At the transition-state theory on rev-vdW-DF2//r2SCAN+rVV10 (no better than guessing on published processes) level, the initial uptake of SiH3Cl with no inhibitor on bare Si(100), with buckled dimers (p(2×2)) versus amorphous Si3N4 with 4.3 NH2 and 4.3 NH per nm² (precursor pressure of 10 Pa) (remark: this method missed its lab check on sticking probabilities; first steps on ideal surfaces, not a film's selectivity; one patch of a glass that a learned potential made; the limits are for a further step that takes 1 s or no time; the slab has a lower form; this approach missed its lab check on selectivity) shows a lower bound on log10 of the uptake rate on bare silicon relative to Si3N4 at 600 °C of 0.3 and an upper limit on the base-10 logarithm of the ratio of precursor uptake rates on bare silicon versus Si3N4 at 600 °C of 1.4.